Calculated properties

When intermetallic Mn2FeNi (Pmm2) is calculated with WC, the density of electronic states g(E) within roughly 0.4 eV on either side of the Fermi level is 1.271 states/eV per atom.

We ran r2SCAN on L10 AgPd (superlattice with 1/1 periodicity) and found that its density of electronic states g(E) within roughly 0.4 eV on either side of the Fermi level is 0.479 states/eV per atom, its direction-averaged ω_p is 6.889 eV, its basal-plane Drude plasma energy ħω_p is 7.099 eV, its ω_p ∥ c is 6.446 eV, its (ρλ)_avg over directions is 9.724 10⁻¹⁶ Ω m² and its in-plane ρ_0 × λ (⊥ c) is 8.725 10⁻¹⁶ Ω m².

When intermetallic V4WAl (P4/mmm) is calculated with r²SCAN+SOC, the density of electronic states g(E) within roughly 0.4 eV on either side of the Fermi level is 0.907 states/eV per atom.

We ran revTPSS on intermetallic CuAl (Pmma) (at the lattice parameters of AgAl) and found that its density of electronic states g(E) within roughly 0.4 eV on either side of the Fermi level is 0.294 states/eV per atom.

We ran mBEEF on Cu2ZnSnSe3S (Cm) and found that its density of electronic states g(E) within roughly 0.4 eV on either side of the Fermi level is 0.183 states/eV per atom.

We ran HSE06 on intermetallic CaMgAg2Zn (F222) and found that its density of electronic states g(E) within roughly 0.4 eV on either side of the Fermi level is 0.398 states/eV per atom and its Γ-point frequency of the computational cell's topmost phonon branch is 225.4 cm^-1.

We ran HSE06 on A15 niobium metal and found that its density of electronic states g(E) within roughly 0.4 eV on either side of the Fermi level is 1.022 states/eV per atom and its Γ-point frequency of the computational cell's topmost phonon branch is 232.4 cm^-1.

When 9R-BaRuO3 (R-3m) (-1.6% uniaxial strain along [0001]) is calculated with WC, the density of electronic states g(E) within roughly 0.4 eV on either side of the Fermi level is 0.606 states/eV per atom.